Computed values

At the hybrid DFT (HSE06) level, the (0 1 0) face of InCuY4 (space group #11) (10.4 Å film) shows a work function of 2.59 eV.

At the HSE06+D3(BJ) level, Ge_As (5-fold site) in As2S3 (space group #62) (6.25% Ge) (remark: doubtful: the cells may differ in a second way, such as a distortion that only some of them made, so their differences needn't come from the stated change) shows a theoretical widest gap near the Fermi level of 0.637 eV and a theoretical gap between filled and empty levels of 0.637 eV. Experiment gives undoped As2S3 (phase not stated) a band gap of 2.5 eV (single crystal, indirect, optical absorption).

According to DFT-PBEsol, neutral He_i in Zn5Pd6Fe (space group #12) (24-atom cell) has a density of states within about 0.4 eV of the Fermi level of 0.420 states/eV per atom, a spin polarisation near the Fermi level of -41.52 %, a net spin moment of the cell of 6.862 μB and a largest spin moment on one atom of 3.084 μB.

At the DD-r2SCANH level, Sb_Se in CdMgSe2 (space group #115) (1 in 16) shows a theoretical gap between filled and empty levels of 1.365 eV, a net spin moment of the cell of 1 μB and a largest spin moment on one atom of 0.446 μB.

At the hybrid DFT (HSE06) level, Sn2AuLi2 (space group #141) shows a density of states within about 0.2 eV of the Fermi level of 0.234 states/eV per atom.

At the DFT (r2SCAN) level, the (010) surface of RhPt2Ge4 (space group C2/m) (5.0 Å film) shows a surface energy of 1.29 J/m2.

At the AK13 level, Hg4CdS2Se3 (space group #8) shows a hole mass (harmonic mean over directions) of 0.183 m_e.

According to DFT (r2SCAN), the (0 1 0) face of InLa2Ge (space group #38) (13.9 Å film) has a work function of 3.14 eV.